How well do first-principles methods describe NH4IO4 (I41/a)?

Density. Calculations give 3.12 g/cm³ with HSE06+D3 and 3.14 g/cm³ with r²SCAN+D4. In the lab it is 3.06 g/cm³ and 3.056 g/cm³ (tetragonal, 291 K).

Formation energy. Calculations give -0.387 eV/atom with HSE06+D3 and -0.421 eV/atom with r²SCAN+D4. In the lab it is -339 kJ/mol, or -0.351 eV/atom (formation enthalpy).